CrMn8Sc3 (P1) by r2SCAN → bulk modulus K 62 GPa